Simulation summary

1. non-crystalline Ti₂₇.₃Al₇.₃O₆₅.₅: r2SCAN+rVV10 (remark: a learned potential made the glass) harmonic specific heat at 500 K 0.849 J/(g K), harmonic specific heat at 600 K 0.884 J/(g K)
2. non-crystalline Ti₂₉.₃Zr₄O₆₆.₇: r2SCAN+rVV10 (remark: a learned potential made the glass) harmonic specific heat at 100 K 0.227 J/(g K), harmonic specific heat at 150 K 0.372 J/(g K), harmonic specific heat at 200 K 0.489 J/(g K), harmonic specific heat at 250 K 0.577 J/(g K), harmonic specific heat at room temperature 0.641 J/(g K), harmonic specific heat at 400 K 0.725 J/(g K)
3. amorphous Fe62B26Co12: r2SCAN (remark: a learned potential made the glass) harmonic specific heat at 100 K 0.227 J/(g K), harmonic specific heat at 150 K 0.332 J/(g K), harmonic specific heat at 200 K 0.398 J/(g K), harmonic specific heat at 250 K 0.441 J/(g K), harmonic specific heat at room temperature 0.470 J/(g K), harmonic specific heat at 400 K 0.504 J/(g K)
4. amorphous Ge43Te33Se24: r2SCAN+rVV10 (remark: a learned potential made the glass) harmonic specific heat at 500 K 0.266 J/(g K), harmonic specific heat at 600 K 0.268 J/(g K)